Calculated properties

hybrid DFT (HSE06) predicts that PdNiIn2Bi (P3m1) has a DOS within ~0.2 eV of E<sub>F</sub> of 0.375 states/eV per atom.
DFT (r2SCAN) predicts that Sc2Au2Zn3 (C2/m) has a DOS within ~0.2 eV of E<sub>F</sub> of 0.492 states/eV per atom.
HISS predicts that Mo<sub>5</sub>Ag<sub>2</sub> (C2/m) (same cell size and shape as Mo<sub>5</sub>Cu<sub>2</sub>) has a DOS within ~0.2 eV of E<sub>F</sub> of 0.444 states/eV per atom.
DFT (PBEsol) predicts that ZrW<sub>2</sub>TaC<sub>4</sub> (C2/m) has a DOS within ~0.2 eV of E<sub>F</sub> of 0.274 states/eV per atom.
MN12-SX predicts that Pt<sub>3</sub>Al (Pm-3m) (biaxial ε<sub>∥</sub> = -0.8%, (110) plane) has a DOS within ~0.2 eV of E<sub>F</sub> of 0.486 states/eV per atom and an average band velocity magnitude at E<sub>F</sub> of 5.299 10⁵ m/s.
hybrid DFT (HSE06) gives Ti2VRuN4 (P-6m2) (on the lattice of Ti2ZrRuN4) a DOS within ~0.2 eV of E<sub>F</sub> of 0.406 states/eV per atom.
WC gives YCo (Cmcm) a DOS within ~0.2 eV of E<sub>F</sub> of 0.954 states/eV per atom and an average band velocity magnitude at E<sub>F</sub> of 1.738 10⁵ m/s.
DFT (r2SCAN) predicts that MoCr<sub>4</sub>Al (F-43m) (under uniaxial strain of -0.75% in the [110] direction) has a DOS within ~0.2 eV of E<sub>F</sub> of 0.546 states/eV per atom, an energy difference ΔE with respect to the unstrained lattice of 0.644 meV per atom and a tension-positive uniaxial stress of -2.200 GPa.